Simulation summary

compound, system, method, remark, "ΔΔE_TS (covered − clean, each vs. gas phase) [eV]"
decomposition of surface-bound N₂O to surface-bound N₂ and O on Rh(111) already carrying 9.9 O adatoms per nm², 1.01 nm² cell, optB88-vdW//rev-vdW-DF2, "the same calculation in rev-vdW-DF2 missed its lab check on clean surfaces' barriers; the barrier may be far too high, as the path may not begin at the reactant's lowest pose; the layer rearranges into a higher form than its reference, and a lower one may exist; the search may have missed a lower arrangement of the layer; it binds differently on the clean surface", 1.24